{"compound": "CaZn3Al2", "space_group": "Cmcm", "method": "r²SCAN", "atomic volume [Å³ per atom]": 18.5}
{"compound": "C30H24N4", "space_group": "P-1", "method": "r2SCAN+rVV10", "effective mass of holes at 5° to the a-axis [mₑ]": 0.89, "effective hole mass parallel to b [mₑ]": 9.6}
{"compound": "As2 Pd6 Se1", "space_group": "C2/m", "method": "r²SCAN", "reflectivity at 450 nm [%]": 51, "reflectivity at 550 nm [%]": 55, "reflectivity at 633 nm [%]": 59, "reflectivity at 650 nm [%]": 59}
{"compound": "C4H11AuBIN2", "space_group": "P-1", "method": "r2SCAN+rVV10", "elastic stiffness C45 [GPa]": -1.5, "elastic stiffness C46 [GPa]": -3.3, "elastic stiffness C56 [GPa]": 0.6}